Simulation summary

| Formula | Case | Functional | Remark | Result |
|---|---|---|---|---|
| bare HfO2(001) (monoclinic, rearranged, 5.7 HCl adsorbed per nm²) | lateral cell area of 1.05 nm² | r2SCAN+rVV10 | a rebuilt layer, which a real surface needn't reach | mean Bader charge (added H bonded to 1 O) 0.63 e; mean H-O bond length (added H bonded to 1 O) 0.969 Å |
| hydroxylated bixbyite In2O3 (111) surface, bridging OH density 3.4 nm⁻², following replacement of 2.3 OH nm⁻² by F | lateral cell area of 1.78 nm² | r2SCAN+rVV10 | - | mean Bader charge (added F bonded to 2 In) -0.79 e; mean F-In bond length (added F bonded to 2 In) 2.244 Å |
| O-covered Cu(111) at a coverage of 18.2 O atoms/nm², starting from the clean surface | lateral cell area of 0.66 nm² | r2SCAN+rVV10 | a rebuilt layer, which a real surface needn't reach; r2SCAN+rVV10's magnetism here may be an artefact | mean Bader charge (added O bonded to 4 Cu, with at least one of those over 0.6 Å above it) -1.10 e; mean O-Cu bond length (added O bonded to 4 Cu, with at least one of those over 0.6 Å above it) 1.918 Å |
| (0001)-oriented AlN with NH2 (θ = 0.75) and NH3 (θ = 0.25) preadsorbed on separate top Al atoms, plus HF adsorbed at an areal density of 4.0 × 10¹⁴ cm⁻² | lateral cell area of 1.00 nm² | r2SCAN+rVV10 | the polar slab has an unscreened field | mean Bader charge (added F bonded to 1 Al) -0.90 e; mean F-Al bond length (added F bonded to 1 Al) 1.704 Å |
| initially bare α-Al2O3(0001), after replacing 0.7 O per nm² by 2 Cl each | 1.37 nm² cell | r2SCAN+rVV10 | - | mean Bader charge (added Cl bonded to 1 Al) -0.85 e; mean Cl-Al bond length (added Cl bonded to 1 Al) 2.102 Å |
| TiN(111), with a full layer of O in the places of the next N, after adsorbing 19.4 Cl per nm² | 0.93 nm² cell | r2SCAN+rVV10 | a rebuilt layer, which a real surface needn't reach | mean Bader charge (added Cl bonded to 1 Ti) -0.50 e; mean Cl-Ti bond length (added Cl bonded to 1 Ti) 2.171 Å |
| originally unterminated anatase TiO2(101) in which 0.9 oxygen atoms per nm² have each been exchanged for 2 chlorine | lateral cell area of 1.16 nm² | r2SCAN+rVV10 | - | mean Bader charge (added Cl bonded to 2 Ti) -0.60 e; mean Cl-Ti bond length (added Cl bonded to 2 Ti) 2.466 Å |
| (0001)-oriented α-quartz SiO2 taken from a bare surface of siloxane bridges to a loading of 0.7 adsorbed HF per nm² | lateral cell area of 1.44 nm² | r2SCAN+rVV10 | a rebuilt layer, which a real surface needn't reach | mean Bader charge (added F bonded to 1 Si) -0.86 e; mean F-Si bond length (added F bonded to 1 Si) 1.565 Å |
| fluorinated wurtzite ZnO(0001) (5.6 bridging F/nm²) after adsorption of 0.9 HF/nm² | lateral cell area of 1.08 nm² | r2SCAN+rVV10 | a rebuilt layer, which a real surface needn't reach; the polar slab has an unscreened field | mean Bader charge (added F bonded to 4 Zn, with at least one of those over 0.6 Å above it) -0.80 e; mean F-Zn bond length (added F bonded to 4 Zn, with at least one of those over 0.6 Å above it) 2.204 Å |
| O-covered Al(110) at a coverage of 2.2 O atoms/nm², starting from the clean surface | lateral cell area of 0.90 nm² | r2SCAN+rVV10 | - | mean Bader charge (added O bonded to 3 Al) -1.84 e; mean O-Al bond length (added O bonded to 3 Al) 1.835 Å |
| initially bare Si(100), with buckled dimers (p(2×2)), after adsorbing 0.8 HCl per nm² | 1.18 nm² cell | r2SCAN+rVV10 | - | mean Bader charge (added Cl bonded to 1 Si) -0.78 e; mean Cl-Si bond length (added Cl bonded to 1 Si) 2.078 Å |